First-principles data

When a free-standing 2D crystal of Sn2SeTe is calculated with rev-vdW-DF2, the orientationally averaged effective hole mass (harmonic average) is 0.096 m_e.

We ran PBE on HfZrO4 (P-4m2, #115) (under uniaxial strain of +2% in the [001] direction) and found that its orientationally averaged effective hole mass (harmonic average) is 1.305 m_e, its elastic strain energy is 3.044 meV/atom and its uniaxial normal stress (compression negative) is 4.505 GPa.

When InGaAl8Sb10 (Cm) is calculated with PBE, the orientationally averaged effective hole mass (harmonic average) is 0.134 m_e.

When RbLiF2 (C2/c, #15) (+2% [100] uniaxial strain, lateral dimensions fixed) is calculated with PBEsol (remark: doubtful), the orientationally averaged effective hole mass (harmonic average) is 5.667 m_e.

We ran PBEsol on YInAl2N4 (Pmm2) and found that its orientationally averaged effective hole mass (harmonic average) is 0.373 m_e.

When Li2CuW2O8 (P-1, #2) (under uniaxial strain of -3% in the [100] direction) is calculated with revPBE (remark: doubtful), the orientationally averaged effective hole mass (harmonic average) is 1.364 m_e.

When Ta2O5 (Pmmn, #59) is calculated with PBEsol, the orientationally averaged effective hole mass (harmonic average) is 2.167 m_e.

When PbZnS2 (Cm) (+1.5% biaxial strain in the (010) plane) is calculated with PBEsol, the orientationally averaged effective hole mass (harmonic average) is 0.503 m_e, the elastic strain energy is 1.238 meV/atom and the ⟨σ_∥⟩ (tension positive) is 0.881 GPa.

When Sn3GeO8 (C2/m, #12) (-3% (001) biaxial strain) is calculated with PBEsol, the orientationally averaged effective hole mass (harmonic average) is 2.843 m_e, the elastic strain energy is 18.49 meV/atom and the ⟨σ_∥⟩ (tension positive) is -8.467 GPa.

We ran PBE on In2GaAlO6 (R3) (+0.75% uniaxial strain along [0001]) and found that its orientationally averaged effective hole mass (harmonic average) is 1.820 m_e, its elastic strain energy is 0.396 meV/atom and its uniaxial normal stress (compression negative) is 1.717 GPa.

We ran PBEsol on KSrCO3F (P-6m2, #187) (+2% (0001) biaxial strain) (remark: doubtful) and found that its orientationally averaged effective hole mass (harmonic average) is 1.855 m_e.

When BaSrTi2O6 (Amm2, #38) is calculated with PBEsol (remark: doubtful), the orientationally averaged effective hole mass (harmonic average) is 1.194 m_e.

We ran mBJ on Bi3AlO6 (R3, #146) (remark: doubtful) and found that its orientationally averaged effective hole mass (harmonic average) is 1.880 m_e.

We ran r²SCAN on Sc2Ga2SbN5 (I-4m2) (remark: doubtful) and found that its orientationally averaged effective hole mass (harmonic average) is 1.513 m_e.

We ran r²SCAN on FeGa3 (P42/mnm) (-1.2% biaxial strain in the (001) plane) (remark: doubtful) and found that its orientationally averaged effective hole mass (harmonic average) is 2.073 m_e.

We ran PBE+D3(BJ) on RbBiO2 (R-3m, #166) and found that its orientationally averaged effective hole mass (harmonic average) is 1.835 m_e.

When BaFCl (P4/nmm, #129) (-1.5% (100) biaxial strain) is calculated with PW91, the orientationally averaged effective hole mass (harmonic average) is 1.394 m_e.

When MgZnAl4O8 (F-43m, #216) is calculated with PBE, the orientationally averaged effective hole mass (harmonic average) is 1.087 m_e.

We ran LDA on Si2GeO6 (C222, #21) (+1% (010) biaxial strain) (remark: doubtful) and found that its orientationally averaged effective hole mass (harmonic average) is 2.801 m_e.

We ran r²SCAN on TiSiC2 (P3m1) and found that its orientationally averaged effective hole mass (harmonic average) is 1.603 m_e.

We ran PBE on Hf3ZrO8 (I-42m, #121) (under biaxial strain of +2% in the (001) plane, other dimensions fixed) (remark: doubtful) and found that its orientationally averaged effective hole mass (harmonic average) is 1.456 m_e.

When BaPbHf2O6 (Pmm2, #25) is calculated with RPBE (remark: doubtful), the orientationally averaged effective hole mass (harmonic average) is 1.614 m_e.

When Al2SeS (P-6m2, #187) is calculated with PBE+D4, the orientationally averaged effective hole mass (harmonic average) is 0.511 m_e.

We ran PBEsol on Al3AsSb2 (P3m1, #156) (-2% (10-10) biaxial strain) and found that its orientationally averaged effective hole mass (harmonic average) is 0.188 m_e, its elastic strain energy is 8.056 meV/atom and its ⟨σ_∥⟩ (tension positive) is -2.385 GPa.

We ran r²SCAN on orthorhombic MgSiN2 (under biaxial strain of +2% in the (010) plane, other dimensions fixed) and found that its orientationally averaged effective hole mass (harmonic average) is 1.438 m_e, its elastic strain energy is 10.62 meV/atom and its ⟨σ_∥⟩ (tension positive) is 7.760 GPa.

We ran PBE on zincblende CuBr (-1% (111) biaxial strain) and found that its orientationally averaged effective hole mass (harmonic average) is 0.421 m_e and its elastic strain energy is 1.434 meV/atom. When unstrained CuBr (F-43m) is measured, the hole mass is 1.4 m_e (weighted average).

We ran PBEsol on h-BN (P63/mmc) (-0.8% uniaxial strain along [11-20]) (remark: doubtful) and found that its orientationally averaged effective hole mass (harmonic average) is 0.920 m_e.

When Hg2ClI (I4mm) is calculated with PBEsol+D3, the orientationally averaged effective hole mass (harmonic average) is 0.772 m_e.

We ran PBE on Cs3TiF7 (P4/mbm, #127) (+1.2% (001) biaxial strain) (remark: doubtful) and found that its orientationally averaged effective hole mass (harmonic average) is 3.394 m_e.

When AsTaF8 (Cmmm, #65) (cell parameters taken from SbTaF8) is calculated with PBE+D3(BJ) (remark: doubtful), the orientationally averaged effective hole mass (harmonic average) is 3.075 m_e.

We ran GLLB-SC on SiO2 (Ima2, #46) (-1.6% (001) biaxial strain) (remark: doubtful) and found that its orientationally averaged effective hole mass (harmonic average) is 4.078 m_e.

We ran PBEsol on SnSiO4 (P2, #3) (+3% [100] uniaxial strain, lateral dimensions fixed) and found that its orientationally averaged effective hole mass (harmonic average) is 4.753 m_e, its elastic strain energy is 3.415 meV/atom and its uniaxial normal stress (compression negative) is 2.584 GPa.